[r2SCAN meta-GGA] Sc4AlN5 [#156]: calculated least direct gap = 1.60 eV